First-principles data

1. Cd4Se3Te [R-3m]: HISS mean atomic volume 24.0 Å³/atom
2. CuGaMn [P63/mmc]: HSE06 (remark: doubtful) mean atomic volume 14.6 Å³/atom